[DFT-LDA] LiAg2Ge (110) surface [#225], 9.1 Å film: density of states within about 0.2 eV of the Fermi level = 0.337 states/eV per atom
[r2SCAN+SOC] Zr2CN [#123]: density of states within about 0.2 eV of the Fermi level = 0.231 states/eV per atom, mean Fermi velocity = 8.593 10⁵ m/s
[DFT (PBE)] WMoN (110) surface [#109], 4.5 Å film: density of states within about 0.2 eV of the Fermi level = 0.958 states/eV per atom
[PBE+D3(BJ)] NdLaBr4 [C2/m], sheet, 1 layer (remark: doubtful): density of states within about 0.2 eV of the Fermi level = 0.596 states/eV per atom, spin polarisation near the Fermi level = 73.63 %
[DFT (PBE)] NiSi [Pmmn], (010) surface, 9.8 Å film: density of states within about 0.2 eV of the Fermi level = 0.359 states/eV per atom
[DFT (PBE)] BaSi2 [#141]: density of states within about 0.2 eV of the Fermi level = 0.331 states/eV per atom
[DFT-LDA] Rh3Si2, (0001) slab, about 10 Å thick, with Ni for the outermost Rh: density of states within about 0.2 eV of the Fermi level = 0.267 states/eV per atom
[RPBE] Pd2GeSi (100) surface [#4], 4.9 Å film: density of states within about 0.2 eV of the Fermi level = 0.271 states/eV per atom
[DFT-LDA] TiNbSi4 [F222], (110) surface, 6.2 Å film: density of states within about 0.2 eV of the Fermi level = 0.675 states/eV per atom
[DFT (PBEsol)] Ba2BiSb2 (001) surface [#71], 10.0 Å film: density of states within about 0.2 eV of the Fermi level = 0.514 states/eV per atom
[PBE+rVV10L] Co, (110) slab, about 8 Å thick: density of states within about 0.2 eV of the Fermi level = 1.127 states/eV per atom, spin polarisation near the Fermi level = -74.48 %, largest spin moment on one atom = 1.830 μB
[AM05] TiWO4 (100) surface [#119], 7.8 Å film: density of states within about 0.2 eV of the Fermi level = 0.144 states/eV per atom